Computed values

Task: estimate the r²SCAN result for an O atom (bonded to 3 Ga; 2.93 Å from the defect) at interstitial H (charge -1; as H on metal; nearest metals Ga at 1.5 Å, In at 2.5 Å, Ga at 2.8 Å, Ga at 2.9 Å and Ga at 3.2 Å) in amorphous In-Ga mixed oxide with a molar In-to-Ga ratio of 1:5 (remark: not checked against measurements; a learned potential made the glass; usually not the lowest form at this charge; without the cell's charged background, about 0.2 eV higher per unit of positive charge; with the core hole its sign may differ).
Answer: initial-state chemical shift of the O 1s binding energy from its mean in the defect-free film 0.10 eV and initial-state oxygen 1s core-electron binding energy minus that of the same atom without the defect 0.28 eV

Q: What does r²SCAN give for an O atom (bonded to 3 Ga; 2.70 Å from the defect) at an O vacancy (charge +2; the missing O was bonded to 3 Ga; nearest metals Ga at 2.6 Å, Ga at 2.7 Å, Ga at 2.8 Å, Ga at 3.0 Å and Ga at 3.4 Å) in amorphous Ga-Zn mixed oxide with a molar Ga-to-Zn ratio of 5:1 (remark: not checked against measurements; a learned potential made the glass; without the cell's charged background, about 0.2 eV higher per unit of positive charge; with the core hole its sign may differ)?
A: The initial-state chemical shift of the O 1s binding energy from its mean in the defect-free film is -0.03 eV and the initial-state oxygen 1s core-electron binding energy minus that of the same atom without the defect is 0.14 eV.

Q: What does r²SCAN give for an O vacancy holding two H (charge 0) in a-InGaZnO4 obtained at a quenching rate of 3 K ps⁻¹ (remark: not checked against measurements; a learned potential made the glass; with the core hole its sign may differ; some sites include a lasting rearrangement of the glass)?
A: The ΔBE(O 1s) (initial state, with defect minus without for the same atoms, mean over O at r ≤ 4 Å from the defect, 8-site average) is 0.00 eV, the O 1s core-level shift ΔEB in the initial-state approximation, averaged over all O within 4 Å of the defect and referenced to those atoms without the defect (lowest value among 8 sites) is -0.13 eV, the initial-state O 1s binding energy shift (averaged over O atoms within 4 Å of the defect, relative to the same atoms in the defect-free structure, maximum of 8 sites) is 0.15 eV and the 1σ of ΔEB(O 1s, initial state) over 8 sites, each averaged over O within 4 Å of the defect, referenced to those atoms without the defect is 0.10 eV.

Task: estimate the r²SCAN result for an O atom (bonded to 2 In, 1 Ga and 1 Zn; 3.00 Å from the defect) at interstitial H (charge -1; as a hydroxyl; nearest metals Zn at 2.3 Å, Zn at 2.4 Å, In at 2.6 Å, Ga at 2.6 Å and Ga at 2.7 Å) in amorphous InGaZnO_x (In/Ga/Zn molar ratio 2/3/1) (remark: not checked against measurements; a learned potential made the glass; metals trap two of the electrons, and in HSE06 such forms are almost never as stable as charge +1; includes a lasting rearrangement of the glass; without the cell's charged background, about 0.2 eV higher per unit of positive charge; with the core hole its sign may differ).
Answer: initial-state chemical shift of the O 1s binding energy from its mean in the defect-free film 0.17 eV and initial-state oxygen 1s core-electron binding energy minus that of the same atom without the defect -0.16 eV